Computed values

crystal, space group, system, theory, remark, result
TiMoS2Te2, P-6m2, -, rev-vdW-DF2, -, lattice parameter along the a axis 3.436 Å; unit-cell edge length c 12.69 Å
AsCCr3, Cmcm, "neutral C vacancy (VC), calculated in a cell of 30 atoms", r²SCAN, "not the ground state; doubtful: the cells may be in different spin or electronic states, so their differences needn't come from the stated change", DOS near E_F (about ±0.4 eV) 0.777 states/eV per atom; spin polarisation in the vicinity of the Fermi level 25.36 %; cell spin magnetic moment 16.63 μ_B; largest atomic spin magnetic moment 2.579 μ_B
AuSi3V12, Pmmm, "substitutional Ta impurity at the vanadium site (Ta_V) (site 4 of 5), site fraction 1/24", GGA-PBEsol, -, DOS near E_F (about ±0.4 eV) 1.177 states/eV per atom
Ge6Sc3Si6Y, Cm, -, PET-OMat-S (machine-learned potential), -, "isotropic shear modulus μ (Hill approximation) 51.22 GPa; Young's modulus (Voigt–Reuss–Hill average) 126.7 GPa; highest Gamma-point phonon wavenumber of the calculated cell 398.1 1/cm; energy of mixing ΔE_mix (reference states: Y2Si3Ge3 and Sc2Si3Ge3, both in space group C2/m) 8.275 meV per atom; Poisson's ratio (Hill) 0.237; v_L (polycrystal) 5.634 km s⁻¹"